Computed values

According to rev-vdW-DF2, orthorhombic HgH$_{2}$ (space group Cmc2$_{1}$) has a density of 6.49 g/cm³ and an energy above competing phases of 364 meV/atom.

At the r2SCAN+U level, monoclinic CrOF$_{3}$ (space group Cm) shows a density of 2.50 g/cm³ and an energy above competing phases of 338 meV/atom.

At the r2SCAN level, rhombohedral RbLiCd$_{3}$S$_{4}$ (space group R3m) shows a density of 4.13 g/cm³, an energy above competing phases of 21 meV/atom and a cohesive energy of 2.95 eV/atom.

According to r2SCAN, tetragonal Y$_{2}$CuO$_{4}$ (space group I4/mmm) has a density of 5.90 g/cm³ and a cohesive energy of 6.31 eV/atom.

At the r2SCAN level, tetragonal ZrZnAl$_{2}$ (space group P4/mmm) shows a density of 5.23 g/cm³, an energy above competing phases of -15 meV/atom, a cohesive energy of 4.10 eV/atom and a states at Fermi level of 0.23 per eV per atom.

At the vdW-DF-cx level, trigonal Ba$_{2}$PbI$_{6}$ (space group P$\bar{3}$) shows a density of 5.76 g/cm³ and an energy above competing phases of 7 meV/atom.

According to r2SCAN+U, orthorhombic CdNi$_{4}$Mn$_{7}$F$_{24}$ (space group Cmm2) has a density of 4.33 g/cm³ and an energy above competing phases of 9 meV/atom.

At the PBE level, monoclinic FeSbS (space group P2$_{1}$/c) shows a density of 6.80 g/cm³, an energy above competing phases of 67 meV/atom, a cohesive energy of 3.85 eV/atom and a states at Fermi level of 0.02 per eV per atom. Measurements on it find a density of 6.72 g/cm³ (gudmundite, mineral, specific gravity).

According to r2SCAN+rVV10, MnBe5P4 (space group I-4) has a density of 2.71 g/cm³, an energy above competing phases of 49 meV/atom and a cohesive energy of 4.03 eV/atom.

According to PBE, Heusler LuNi$_{2}$Sn (space group Fm$\bar{3}$m) has a density of 10.37 g/cm³, an energy above competing phases of 28 meV/atom, a cohesive energy of 4.70 eV/atom and a states at Fermi level of 0.65 per eV per atom.

At the r2SCAN level, CsHgClF2 (space group I4/mcm) shows a density of 5.73 g/cm³, an energy above competing phases of 66 meV/atom and a cohesive energy of 2.72 eV/atom.

According to r2SCAN, cubic VRhSn (space group F$\bar{4}$3m) has a density of 8.32 g/cm³, an energy above competing phases of 69 meV/atom and a cohesive energy of 4.80 eV/atom.